compound; symmetry; functional; remark; highest-frequency Γ mode without LO–TO splitting [cm-1]
SrCdO2; R-3m; DFT-LDA; without LO-TO splitting; 443